{"formula": "reduced-density amorphous InGaZnO₄ (ρ = 5.53 g cm⁻³)", "case": "Zn atom (bonded to 4 O; 2.77 Å from the defect) at interstitial H (charge -1; as H on metal; nearest metals Ga at 1.5 Å, Ga at 2.5 Å, Zn at 2.8 Å, Ga at 3.3 Å and Ga at 3.4 Å)", "xc": "LAK on r2SCAN geometries", "remark": "such values missed their lab check; a learned potential made the glass; usually not the lowest form at this charge; includes a lasting rearrangement of the glass", "C_Q(⁶⁷Zn) [MHz]": -14.5}